Task: estimate the HSE06 hybrid DFT result for the (001) Ag2HgGeTe2S2 surface (C2, No. 5) (terminated by half a layer of Hg, with Te beneath, from the bulk band edges).
Answer: ionization potential (IP) 5.45 eV

Task: estimate the r2SCAN meta-GGA result for the (110) CuBC4N4 surface (P-43m, No. 215) (N-terminated, with C beneath).
Answer: surface LUMO depth below the bulk conduction band minimum 0.37 eV and isotropic part of the surface stress tensor (positive for tension) -0.1 N/m

Task: estimate the HSE06 hybrid DFT result for the Cr–Al complex (Cr_i–Al_Si) in diamond cubic Si (Fd-3m, No. 227).
Answer: (+/0) thermodynamic transition level above the valence band edge 0.27 eV and (+/0) thermodynamic transition level below the conduction band edge 0.87 eV

Q: What does r2SCAN meta-GGA give for a neutral V vacancy in V2CP MAX phase (P63/mmc) (V-rich)?
A: The formation enthalpy is 3.68 eV.

Q: What does r2SCAN+rVV10 with HSE06 band edges give for N at the P position in BaP4Te2 (Pnma, No. 62) (site 8d at 0.07 0.01 0.46, in the growth that favours it most) (remark: further charges may be stable)?
A: The midgap formation energy is 1.68 eV.

Task: estimate the r2SCAN+U result for the (001) Fe4O5 surface (Cmcm, No. 63) (O-terminated, with Fe and O beneath and, on the other side, Fe-terminated, with O and FeO beneath).
Answer: mean surface energy γ 1.14 J m-2 and mean surface stress (fxx + fyy)/2 (tension positive) -1.0 N/m

Q: What does DD-RSH-CAM give for C on N's site in Li5La5Si4N12 (P-4b2) (site 4g at 0.21 0.71 0)?
A: The (+/0) thermodynamic transition level above the valence band edge is 1.23 eV, the (+/0) thermodynamic transition level below the conduction band edge is 2.77 eV, the (0/-) thermodynamic transition level above the valence band edge is 1.76 eV and the (0/-) thermodynamic transition level below the conduction band edge is 2.24 eV.

Task: estimate the r2SCAN meta-GGA result for the (10-10) Ti3O surface (P312, No. 149) (Ti6O-terminated, with Ti6O2 beneath and, on the other side, Ti6O3-terminated, with Ti6O2 beneath).
Answer: mean surface energy γ 2.38 J m-2 and mean surface stress (fxx + fyy)/2 (tension positive) 1.8 N/m